Simulation summary

MoO2Br on the Si-terminated (110) surface of Mo3Si precovered with 11.8 O/nm², 1.35 nm² surface supercell
functional: rev-vdW-DF2
remark: this method missed its lab check on clean surfaces; the surface itself rearranges; the layer rearranges into a higher form than its reference, and a lower one may exist; the layer has a lower arrangement that the search missed; the clean surface was searched harder than the layer
shift in adsorption energy vs. the clean surface (positive if weaker): 0.56 eV

COOH on Mo(321) with 3.0 preadsorbed (CH3)3CN per nm², 1.67 nm² surface supercell
functional: optB88-vdW//rev-vdW-DF2
remark: the same calculation in rev-vdW-DF2 missed its lab check on clean surfaces; the layer rearranges into a lower form than its reference; the search may have missed a lower arrangement of the layer; the clean surface's cell may differ in width
shift in adsorption energy vs. the clean surface (positive if weaker): 0.28 eV

SiH4 adsorbate on RhSi(011) in the MnP structure type (axis setting b < a < c), Si-terminated and precovered with 12.6 Si atoms per nm², 1.58 nm² surface supercell
functional: r²SCAN+rVV10//rev-vdW-DF2
remark: the same calculation in rev-vdW-DF2 missed its lab check on clean surfaces; the search may have missed a lower arrangement of the layer; it binds differently on the clean surface
shift in adsorption energy vs. the clean surface (positive if weaker): 0.24 eV

SiH2Cl on the Si-terminated (112) surface of tetragonal MoSi2 bearing 2.4 (CH3)3CN species per nm², 1.65 nm² surface supercell
functional: optB88-vdW//rev-vdW-DF2
remark: the same calculation in rev-vdW-DF2 missed its lab check on clean surfaces; an adsorbed state may be short-lived; the clean surface's cell may differ in width
shift in adsorption energy vs. the clean surface (positive if weaker): 0.31 eV

Co(CO)3(NO)/CoSi2(111) (Si termination, CH3 precoverage 5.4 nm⁻²), 1.12 nm² surface supercell
functional: rev-vdW-DF2
remark: this method missed its lab check on clean surfaces; the surface itself rearranges; it binds differently on the clean surface
shift in adsorption energy vs. the clean surface (positive if weaker): -0.61 eV

Ru(C6H6)(chd) adsorbed on Ru(10-15) precovered with 5.9 O per nm², 1.69 nm² cell, chd: 1,3-cyclohexadiene
functional: optB88-vdW//rev-vdW-DF2
remark: the same calculation in rev-vdW-DF2 missed its lab check on clean surfaces; the layer rearranges into a higher form than its reference, and a lower one may exist; an adsorbate's ring lies on the surface, and has nearly left its metal; an adsorbed state may be short-lived; the search may have missed a lower arrangement of the layer
shift in adsorption energy vs. the clean surface (positive if weaker): 0.60 eV

HI on the Al-terminated (110) surface of Al3Ta precovered with 6.5 I/nm², 1.4 nm² surface supercell
functional: RPBE//rev-vdW-DF2
remark: the same calculation in rev-vdW-DF2 missed its lab check on clean surfaces; an adsorbed state may be short-lived; the layer has a lower arrangement that the search missed
shift in adsorption energy vs. the clean surface (positive if weaker): 0.04 eV

CH3O adsorbed on Ir(111) precovered with 2.5 Me-amd per nm², 1.61 nm² cell, Me-amd: N,N'-dimethylacetamidinate
functional: rev-vdW-DF2
remark: this method missed its lab check on clean surfaces; the clean surface's cell may differ in width
shift in adsorption energy vs. the clean surface (positive if weaker): -0.04 eV

Rh(EtCp)(CO)2 adsorbed on Rh(111) precovered with 7.6 CO per nm², 1.57 nm² surface supercell
functional: optB88-vdW//rev-vdW-DF2
remark: the same calculation in rev-vdW-DF2 missed its lab check on clean surfaces; it may split as it lands
shift in adsorption energy vs. the clean surface (positive if weaker): 0.35 eV

SiHCl2* on acac-precovered CoSi(100) (mixed Co–Si termination, 2.6 acac ligands/nm²), 1.56 nm² cell, acac: acetylacetonate
functional: RPBE//rev-vdW-DF2
remark: the same calculation in rev-vdW-DF2 missed its lab check on clean surfaces; the clean surface's cell may differ in width
shift in adsorption energy vs. the clean surface (positive if weaker): 0.40 eV

SiH3N(CH3)2 adsorbed on Si-terminated C54-TiSi2(111) precovered with 3.9 (Cp) per nm², 1.82 nm² surface supercell
functional: rev-vdW-DF2
remark: this method missed its lab check on clean surfaces; it may split as it lands; an adsorbed state may be short-lived; the layer has a lower arrangement that the search missed; the clean surface's cell may differ in width; it binds differently on the clean surface
shift in adsorption energy vs. the clean surface (positive if weaker): 0.62 eV

Al(C2H5)3 adsorbed on Al-terminated RuAl(100) precovered with 3.1 (Cp) per nm², 1.61 nm² cell
functional: optB88-vdW//rev-vdW-DF2
remark: the same calculation in rev-vdW-DF2 missed its lab check on clean surfaces; the clean surface's cell may differ in width; it binds differently on the clean surface
shift in adsorption energy vs. the clean surface (positive if weaker): 0.60 eV

AlI3 on the Al/Ir-terminated (110) surface of IrAl at an initial CH2CHCH2 coverage of 2.9 nm⁻², 1.02 nm² surface supercell
functional: r²SCAN+rVV10//rev-vdW-DF2
remark: the same calculation in rev-vdW-DF2 missed its lab check on clean surfaces; it may split as it lands
shift in adsorption energy vs. the clean surface (positive if weaker): 0.66 eV

TiI4/Al3Ti(110) (Al termination, CH3 precoverage 7.1 nm⁻²), 1.4 nm² surface supercell
functional: rev-vdW-DF2
remark: this method missed its lab check on clean surfaces; the layer has a lower arrangement that the search missed; the search may have missed a lower arrangement of the layer; the layer is metastable; it binds differently on the clean surface
shift in adsorption energy vs. the clean surface (positive if weaker): 2.00 eV

SiH3CH3 adsorbed on the Cp-precovered, Ni/Si-terminated NiSi(111) surface (1.9 Cp/nm²), 1.54 nm² surface supercell
functional: r²SCAN+rVV10//rev-vdW-DF2
remark: the same calculation in rev-vdW-DF2 missed its lab check on clean surfaces; an adsorbed state may be short-lived; the clean surface's cell may differ in width
shift in adsorption energy vs. the clean surface (positive if weaker): 0.07 eV

Al(CH3CH(CH2)CH3)3 adsorbed on Al/Ni-terminated NiAl(110) precovered with 1.8 acac per nm², 1.64 nm² cell, acac: acetylacetonate
functional: RPBE//rev-vdW-DF2
remark: the same calculation in rev-vdW-DF2 missed its lab check on clean surfaces; an adsorbed state may be short-lived
shift in adsorption energy vs. the clean surface (positive if weaker): 1.19 eV

Si3H8* on Si-terminated IrSi(011) (b < a < c) at a preadsorbed Si coverage of 7.6 nm⁻², 1.57 nm² surface supercell
functional: optB88-vdW//rev-vdW-DF2
remark: the same calculation in rev-vdW-DF2 missed its lab check on clean surfaces; an adsorbed state may be short-lived; it may split as it lands; it binds differently on the clean surface
shift in adsorption energy vs. the clean surface (positive if weaker): -0.05 eV

atomic H adsorbed on Al/Sc-terminated Al3Sc(111) precovered with 2.5 (MeCp) per nm², 2.03 nm² surface supercell
functional: r²SCAN+rVV10//rev-vdW-DF2
remark: the same calculation in rev-vdW-DF2 missed its lab check on clean surfaces; the surface itself rearranges; may include a further rebuilding of the surface; the clean surface's cell may differ in width
shift in adsorption energy vs. the clean surface (positive if weaker): 0.10 eV

WCl5 on the Si-terminated (112) surface of tetragonal WSi2 bearing 4.8 CH3 species per nm², 1.24 nm² surface supercell
functional: RPBE//rev-vdW-DF2
remark: the same calculation in rev-vdW-DF2 missed its lab check on clean surfaces; an adsorbed state may be short-lived; it binds differently on the clean surface
shift in adsorption energy vs. the clean surface (positive if weaker): 1.48 eV

TaBr5/TaSi2(10-12) (Si termination, CH3 precoverage 6.5 nm⁻²), 1.53 nm² surface supercell
functional: RPBE//rev-vdW-DF2
remark: the same calculation in rev-vdW-DF2 missed its lab check on clean surfaces; the surface itself rearranges; an adsorbed state may be short-lived; the clean surface was searched harder than the layer; it binds differently on the clean surface
shift in adsorption energy vs. the clean surface (positive if weaker): 0.66 eV

Ti(N(CH3)2)2Cl2 adsorbed on Al-terminated γ-TiAl(110) precovered with 7.3 CH3 per nm², 1.37 nm² cell
functional: r²SCAN+rVV10//rev-vdW-DF2
remark: the same calculation in rev-vdW-DF2 missed its lab check on clean surfaces; the surface itself rearranges; the layer rearranges into a lower form than its reference; an adsorbed state may be short-lived; the slab's lower magnetic state isn't used; it binds differently on the clean surface
shift in adsorption energy vs. the clean surface (positive if weaker): 1.98 eV

Cu(dmap)2 adsorbed on Al-terminated θ-CuAl2(001) precovered with 3.8 CH3 per nm², 1.83 nm² cell, dmap: 1-dimethylamino-2-propoxide
functional: optB88-vdW//rev-vdW-DF2
remark: the same calculation in rev-vdW-DF2 missed its lab check on clean surfaces; the surface itself rearranges; the layer rearranges into a higher form than its reference, and a lower one may exist; a pose with a barely broken bond is lower; an adsorbed state may be short-lived; a bond is so stretched that an adsorbate may be little more than its pieces; the search may have missed a lower arrangement of the layer; the clean surface was searched harder than the layer
shift in adsorption energy vs. the clean surface (positive if weaker): 0.17 eV

Nb(CH3)3Cl2 adsorbed on Si-terminated NbSi2(10-12) precovered with 5.2 I per nm², 1.53 nm² cell
functional: optB88-vdW//rev-vdW-DF2
remark: the same calculation in rev-vdW-DF2 missed its lab check on clean surfaces; it binds differently on the clean surface
shift in adsorption energy vs. the clean surface (positive if weaker): 0.74 eV